First-principles data

Task: estimate the AM05 result for B2 RuTi.
Answer: electronic DOS in a window of about ±0.2 eV centered on the Fermi energy 0.253 states/eV per atom, average Fermi velocity 7.375 10⁵ m/s, modulus of rigidity (Hill average) 118.9 GPa, aggregate Young's modulus Y (VRH) 305.6 GPa, single-crystal elastic constant C11 456.9 GPa and single-crystal elastic constant C12 126.8 GPa

Q: What does PW91 give for Al3Ni2Co2 in R-3m (+1.2% isotropic strain within the (0001) plane)?
A: The electronic DOS in a window of about ±0.2 eV centered on the Fermi energy is 1.065 states/eV per atom, the degree of spin polarisation around EF is -47.40 % and the maximum local spin moment is 1.284 μB.

Q: What does GGA-PBE give for Nb?
A: The electronic DOS in a window of about ±0.2 eV centered on the Fermi energy is 1.547 states/eV per atom and the average Fermi velocity is 5.512 10⁵ m/s.

Task: estimate the revTPSS result for L12 GaPt3 (uniaxial ε_[001] = +4.5%, ε⊥ = 0).
Answer: electronic DOS in a window of about ±0.2 eV centered on the Fermi energy 0.697 states/eV per atom, average Fermi velocity 3.382 10⁵ m/s and tension-positive uniaxial stress 13.93 GPa

Task: estimate the r²SCAN result for Pt2Al3 in P-3m1 (-2.4% biaxial strain in the (0001) plane).
Answer: electronic DOS in a window of about ±0.2 eV centered on the Fermi energy 0.157 states/eV per atom, strain energy Es 18.05 meV atom⁻¹ and ⟨σ∥⟩ (tension positive) -7.645 GPa

Task: estimate the vdW-DF-C09 result for PbSiCSn in R3m.
Answer: electronic DOS in a window of about ±0.2 eV centered on the Fermi energy 0.350 states/eV per atom and average Fermi velocity 8.239 10⁵ m/s

Task: estimate the GGA-PBE result for SnAlPr in I41md (-1.5% isotropic strain within the (001) plane).
Answer: electronic DOS in a window of about ±0.2 eV centered on the Fermi energy 2.162 states/eV per atom, degree of spin polarisation around EF 81.64 %, maximum local spin moment 2.124 μB, strain energy Es 3.648 meV atom⁻¹ and ⟨σ∥⟩ (tension positive) -1.420 GPa

Q: What does WC give for CuCoSi2 in Pmc21 ((001)-plane biaxial strain: +2%, cell clamped out of plane)?
A: The electronic DOS in a window of about ±0.2 eV centered on the Fermi energy is 0.328 states/eV per atom.

Task: estimate the GGA-PBE result for NiCoSi2 in Pmn21.
Answer: electronic DOS in a window of about ±0.2 eV centered on the Fermi energy 0.357 states/eV per atom

Task: estimate the r2SCAN+rVV10 result for LaSbN2I2 in Pmm2 (at 4 GPa).
Answer: electronic DOS in a window of about ±0.2 eV centered on the Fermi energy 0.157 states/eV per atom

Q: What does GGA-PBE give for IrZrSi2 in Pmn21?
A: The electronic DOS in a window of about ±0.2 eV centered on the Fermi energy is 0.419 states/eV per atom.

Task: estimate the MS2 result for Pt2GeSi in Pmn21 (+3.6% shear strain between [001] and [100]).
Answer: electronic DOS in a window of about ±0.2 eV centered on the Fermi energy 0.236 states/eV per atom

Q: What does GGA-PBEsol give for Nb3VC2N2 in R3m?
A: The electronic DOS in a window of about ±0.2 eV centered on the Fermi energy is 0.495 states/eV per atom.

Q: What does r2SCAN+rVV10 give for GaIn3Se4 in Cmmm?
A: The electronic DOS in a window of about ±0.2 eV centered on the Fermi energy is 0.360 states/eV per atom.

Task: estimate the optB88-vdW result for AlTiAs in Fdd2 (+2.4% isotropic strain within the (001) plane).
Answer: electronic DOS in a window of about ±0.2 eV centered on the Fermi energy 0.375 states/eV per atom, strain energy Es 15.94 meV atom⁻¹ and ⟨σ∥⟩ (tension positive) 6.397 GPa

Task: estimate the GGA-PBEsol result for Al2NiTa in Fm-3m.
Answer: electronic DOS in a window of about ±0.2 eV centered on the Fermi energy 0.844 states/eV per atom and average Fermi velocity 3.053 10⁵ m/s

Q: What does LDA give for LaB6 in Pm-3m (at a pressure of 8 GPa)?
A: The electronic DOS in a window of about ±0.2 eV centered on the Fermi energy is 0.127 states/eV per atom.

Q: What does GGA-PBE give for CuInO in Cmme (remark: doubtful)?
A: The electronic DOS in a window of about ±0.2 eV centered on the Fermi energy is 0.076 states/eV per atom.

Q: What does r²SCAN give for Bi2Sn2Ni3 in C2/m (-1% isotropic strain within the (010) plane) (remark: doubtful: the k-mesh, or the interpolation on it, may be too coarse)?
A: The electronic DOS in a window of about ±0.2 eV centered on the Fermi energy is 0.414 states/eV per atom.

Task: estimate the rev-vdW-DF2 result for WTa3C4 in R-3m.
Answer: electronic DOS in a window of about ±0.2 eV centered on the Fermi energy 0.338 states/eV per atom

Task: estimate the GGA-PBE result for BiSbO4 in P-4m2 (at a pressure of 4 GPa) (remark: doubtful).
Answer: electronic DOS in a window of about ±0.2 eV centered on the Fermi energy 0.223 states/eV per atom

Q: What does GGA-PBEsol give for ZnB2CSi in Pmn21 (ε_[100] = +1.2%, uniaxial)?
A: The electronic DOS in a window of about ±0.2 eV centered on the Fermi energy is 0.109 states/eV per atom, the strain energy Es is 1.462 meV atom⁻¹ and the tension-positive uniaxial stress is 2.781 GPa.

Q: What does GGA-PBE give for SnTe in Cmcm (remark: doubtful)?
A: The electronic DOS in a window of about ±0.2 eV centered on the Fermi energy is 0.026 states/eV per atom.

Task: estimate the optB88-vdW result for ScNbPTe2 in R3m.
Answer: electronic DOS in a window of about ±0.2 eV centered on the Fermi energy 0.702 states/eV per atom

Q: What does MS2 give for Hf2Ti2CN in Pm?
A: The electronic DOS in a window of about ±0.2 eV centered on the Fermi energy is 0.528 states/eV per atom.

Task: estimate the GGA-PBE result for a sheet of CrBi2S2Te2.
Answer: electronic DOS in a window of about ±0.2 eV centered on the Fermi energy 0.558 states/eV per atom, degree of spin polarisation around EF 99.97 % and maximum local spin moment 3.578 μB

Q: What does GGA-PBEsol give for a two-dimensional crystal of TiZrSe4 (-1% in-plane biaxial strain)?
A: The electronic DOS in a window of about ±0.2 eV centered on the Fermi energy is 0.197 states/eV per atom, the strain energy Es is 2.153 meV atom⁻¹ and the mean normal membrane stress (tension positive) is -0.848 N/m.

Q: What does GGA-PBEsol give for Ti2CoAl in P4/mmm?
A: The electronic DOS in a window of about ±0.2 eV centered on the Fermi energy is 1.210 states/eV per atom and the average Fermi velocity is 2.546 10⁵ m/s.

Task: estimate the LDA result for SiPb in I-4m2.
Answer: electronic DOS in a window of about ±0.2 eV centered on the Fermi energy 0.466 states/eV per atom and average Fermi velocity 11.92 10⁵ m/s

Task: estimate the PBEsol+SOC result for RhPt in P4/mmm (+1.6% biaxial strain in the (110) plane, other dimensions held).
Answer: electronic DOS in a window of about ±0.2 eV centered on the Fermi energy 1.654 states/eV per atom

Q: What does GGA-PBEsol give for AlCuTi2 in Cmmm (ε_[100] = +2.4%, uniaxial)?
A: The electronic DOS in a window of about ±0.2 eV centered on the Fermi energy is 1.082 states/eV per atom, the average Fermi velocity is 2.867 10⁵ m/s, the strain energy Es is 1.776 meV atom⁻¹ and the tension-positive uniaxial stress is 1.749 GPa.

Q: What does GGA-PBE give for W3GeSi5 in Cm (-1% isotropic strain within the (010) plane) (remark: doubtful)?
A: The electronic DOS in a window of about ±0.2 eV centered on the Fermi energy is 0.098 states/eV per atom.